Computed values

DFT (r2SCAN) predicts that NbRh3In2 in P4/mmm, no. 123 has a plasma frequency of 4.75 eV, a rms Fermi velocity of 5.28 ×10⁵ m/s, a resistivity times mean free path of 12.9 ×10⁻¹⁶ Ω m², a lowest plasma frequency of 4.48 eV, a highest plasma frequency of 5.23 eV and a resistivity times mean free path along best axis of 12.9 ×10⁻¹⁶ Ω m².
hybrid DFT (HSE06) gives Cs2SeBr2Cl4 in I4/mmm, no. 139 a theoretical least direct gap of 3.12 eV and a theoretical band gap with spin-orbit coupling of 2.68 eV.